Computed values

diamond cubic Si (Fd3̄m, cubic), interstitial C (Cᵢ), charge +1, spin 1/2, about C2v symmetry, nucleus: Si with 4 Si at 2.34 to 2.36 Å, 6.77 Å from the atom with the most spin, mean of 4 alike; DD-PBE0 on HSE06 geometries; net spin on the atom (in its Voronoi cell): 0.003 electrons
4H-SiC, Si-vacancy pair (Si_{C}–v_{C}), 4H polytype, charge +1, spin 1/2, on the quasi-cubic site of C and the quasi-cubic site of C, about C1 symmetry, nucleus: Si with 2 C at 1.89 Å and 2 Si at 2.20 to 2.56 Å, 3.2 Å from the atom with the most spin; DD-PBE0 on HSE06 geometries; net spin on the atom (in its Voronoi cell): 0.107 electrons